First-principles data

With r²SCAN+rVV10, we obtain for LiAuI4 (lithium gold iodide) (P21/c) a layer exfoliation energy of 15.2 meV Å⁻², an E_exfol/atom of 78 meV/atom and a monolayer ionization energy of 6.43 eV.
Calculations on the S_O–Fe_Ga center in monoclinic Ga2O3 with DFT (r2SCAN) yield a metastable charge-state transition level (3+/2+) referenced to the VBM of 0.24 eV, a metastable charge-state transition level (2+/1+) referenced to the VBM of 0.37 eV and a metastable charge-state transition level (1+/0) referenced to the VBM of 1.01 eV.
Calculations on a neutral Pd vacancy in LaPd2Ga (Pnma) (Pd-rich) with DFT (r2SCAN) yield a formation energy before relaxation of 1.82 eV and a change in net magnetisation of 0.0 μB.
With r²SCAN+rVV10 with HSE06 band edges, we obtain for the point defect In_Sr in SrIn2S4 (strontium indium sulfide) (Fddd) (crystallographic site 16f, atomic coordinates (0.12, 0.37, 0.12)) a PL FWHM (300 K, electron capture, initial charge +1) of 0.40 eV.
With r²SCAN with HSE06 band edges, we obtain for the point defect Cd_Bi in Ag3BiCd2O6 (silver bismuth cadmium oxide) (C2/m) (at the chemical potentials of the host's decomposition phases) (remark: further charges may be stable) a charge-state 0 formation energy (EF at the VB maximum) of 3.61 eV.
With r²SCAN with HSE06 band edges, we obtain for the point defect V_Ag in AgGaSiS4 (I-4) (optimal growth conditions for forming the defect) (remark: further charges may be stable) a defect formation energy with EF halfway between the VBM and CBM of -0.24 eV.
Calculations on a (001) slab of Y-Ru-Pt compound Y2RuPt (P4/mmm) (outermost layer a half-occupied layer of Pt, subsurface Y) with DFT (r2SCAN) yield a workfunction of 3.9 eV.
Calculations on EuCr2As2 (europium chromium arsenide) (I4/mmm) with DFT (r2SCAN) yield a net magnetization of 0.0 μB/atom.